Simulation summary

AgBiOTe in Cmme, at 1.5 GPa | MACE-MPA-0 (machine-learned potential) | wavenumber of the lowest-lying optical phonon at the Brillouin zone centre (negative if imaginary) -40.27 cm-1
HgPSeS2 in C2/m, No. 12 | rVV10 | wavenumber of the lowest-lying optical phonon at the Brillouin zone centre (negative if imaginary) -50.26 cm-1
Cs4SeS5 in Cm, No. 8, same cell size and shape as Fr4SeS5 | PBEsol | wavenumber of the lowest-lying optical phonon at the Brillouin zone centre (negative if imaginary) 27.23 cm-1
1T-HfSe2 in P-3m1, No. 164, -0.8% strain applied along the [1-100] axis | LDA | wavenumber of the lowest-lying optical phonon at the Brillouin zone centre (negative if imaginary) 103.1 cm-1